Calculated properties

DFT-PBEsol predicts that the CdO (100) surface (P4₂/mnm) (9.2 Å film) has an IP of 5.63 eV.